Fm-3m Ac(110) on Pmc21 ScAlN2(110) [wurtzite (10-10)] by r2SCAN+rVV10 -> shortest nearest-neighbour distance across the interface 2.60 Å, interface dipole Δ 0.50 eV
c-BN(110) with a HfGe$_2$(010) overlayer by r2SCAN+rVV10 -> shortest nearest-neighbour distance across the interface 2.18 Å, interface dipole Δ -0.96 eV
BaSiO$_3$(001) with a W$_5$Si$_3$(101) overlayer by r2SCAN+rVV10 -> shortest nearest-neighbour distance across the interface 2.11 Å, interface dipole Δ 3.16 eV
P4/mmm NbRu(101)/I-42m Cu2ZnGeS4(001) by r2SCAN+rVV10 -> shortest nearest-neighbour distance across the interface 2.31 Å, interface dipole Δ -0.16 eV